## AlF/Mo(110)
rev-vdW-DF2 results
remark: this method missed its lab check on binding energies
harmonic free energy of adsorption at 10 Pa and 200 °C: -1.40 eV
harmonic free energy of adsorption at 10 Pa and 300 °C: -1.17 eV
harmonic free energy of adsorption at 10 Pa and 400 °C: -0.95 eV